formula  space group  method  K0 [GPa]
NiZrGeAs  P4/nmm  DFT-PBEsol  143
MgZnTe2  Pmn21  DFT-PBEsol  43
RbLiSnCl6  P312  SevenNet-l3i5+D3(BJ) (machine-learned potential)  16
Y2LuSc3Pd6  #71  PET-OMAD-S (machine-learned potential)  103
Ag2Cr2TiSe6  #162  MACE-MPA-0 (machine-learned potential)  57
Cs2PtF4Br2  #139  PET-MAD-S 1.6+D3(BJ) (machine-learned potential)  19
Mg3YLu3Co2  #6  PET-OMat-S (machine-learned potential)  46
MgY2Zn4  #12  PET-MAD-S 1.6 (machine-learned potential)  62
EuCuGa2  #63  DFT-PBEsol  65
Al8AsP3Sb4  #166  PET-MAD-S 1.6 (machine-learned potential)  78
barium metaniobate (BaNb2O6)  #55  MACE-MPA-0+D3(BJ) (machine-learned potential)  119
Y2IrSi  #38  DFT-PBEsol  102
MgScZnIn  F-43m  DFT-PBEsol  66
In4AlGa7P6As6  #1  PET-OMAD-S+D3(BJ) (machine-learned potential)  72
Ag6AsPO8  #146  MACE-MPA-0 (machine-learned potential)  60
ZrPd3  I4/mmm  SOGGA  198